First-principles data

LaIn2BiSe4 [P2/m] was studied in DFT-r2SCAN, where its heat of formation equals -1.0 eV atom⁻¹. Within DFT-HSE06, a 2D sheet of Re2CoO8 [P-3m1] (1L) (remark: doubtful) is found to have a computed band-gap energy of 3.7 eV. Within r2SCAN+D3(BJ), a neutral Cu interstitial in SrSiV2O8 [P-3] (36-atom cell) (remark: doubtful: the result may have an error that comes from the set-up or the analysis) is found to have a largest atomic spin magnetic moment of 0.239 μ_B. Within DFT (LDA), a sheet of β-As2Te3 [R-3m] (3 layers) is found to have an ionization potential (IP) of 4.8 eV. Mg2In3MnS8 [R-3m] was studied in DFT-PBEsol, where its density of electronic states g(E) within roughly 0.4 eV on either side of the Fermi level equals 0.170 states/eV per atom, its spin polarization ratio near the Fermi energy equals 65.45 % and its largest atomic spin magnetic moment equals 3.651 μ_B. The (101) surface of SrLa4 [I4/mmm] (11.0 Å film) was studied in r2SCAN+D3(BJ)+SOC, where its E_vac − EF equals 2.8 eV. Within DFT-PBEsol, neutral antisite Ga on the Al sublattice (4-fold site) in ordered SrAu2Ga0.5Al1.5 [P-4m2] (30-atom host supercell, chemical potentials taken from the elemental phases) is found to have an E_f of 0.1 eV. Within DFT-r2SCAN, a substitutional Cu impurity at the Mg site in Zn2HfMg [Fm-3m] (1-in-8 replacement) is found to have a unit cell dimension a of 6.459 Å, an average distance from the impurity site to the 8 nearest atoms of 2.706 Å and a ΔV/V (per-atom volumes) of -1.665 %.